Computed values

- BiPd$_2$Rh$_2$Mg$_3$ (001) surface (space group P4/nmm): r2SCAN (remark: on (001), S next to Bi, H to Mg and Rh) energy of dissociatively adsorbed H$_2$S with adjacent fragments, using the r²SCAN functional -0.28 eV
- TlPt$_6$Mg$_5$ (001) surface (space group P4/nmm): r2SCAN (remark: on (001), S next to Tl, H to Pt) energy of dissociatively adsorbed H$_2$S with adjacent fragments, using the r²SCAN functional -0.37 eV
- SnPtNi (0001) surface (space group P6$_3$/mmc): r2SCAN (remark: on the NiSn side of (0001), S next to Ni and Sn, H to Ni) energy of dissociatively adsorbed H$_2$S with adjacent fragments, using the r²SCAN functional -0.53 eV
- PbNi$_4$Ta (100) surface (space group F-43m): r2SCAN (remark: on (100), next to Ni and Ta) energy of dissociatively adsorbed H$_2$S with adjacent fragments, using the r²SCAN functional -2.60 eV
- Co2NiSb3 (space group P63/mcm), (11-20) surface: r2SCAN (remark: on (11−20), S next to Co, H to Co and Sb) energy of dissociatively adsorbed H$_2$S with adjacent fragments, using the r²SCAN functional -0.99 eV
- Ni$_4$YP$_4$ (001) surface (space group P4/mmm): r2SCAN (remark: on (001), next to P) energy of dissociatively adsorbed H$_2$S with adjacent fragments, using the r²SCAN functional -0.83 eV
- L12 CoNi3 (space group Pm-3m), (111) surface: r2SCAN (remark: on (111), next to Co and Ni) energy of dissociatively adsorbed H$_2$S with adjacent fragments, using the r²SCAN functional -1.63 eV
- PbPd$_5$RhMg$_5$ (001) surface (space group P4/nmm): r2SCAN (remark: on (001), S next to Pb, H to Rh) energy of dissociatively adsorbed H$_2$S with adjacent fragments, using the r²SCAN functional -0.23 eV
- Mg5Pd6Bi (space group P4/mmm), (001) surface: r2SCAN (remark: on (001), S next to Bi and Pd, H to Pd) energy of dissociatively adsorbed H$_2$S with adjacent fragments, using the r²SCAN functional -0.32 eV
- MnPd8Cu2 (space group C2/m), (51-1) surface: r2SCAN (remark: on (51−1), S next to Mn and Pd, H to Cu and Pd) energy of dissociatively adsorbed H$_2$S with adjacent fragments, using the r²SCAN functional -1.68 eV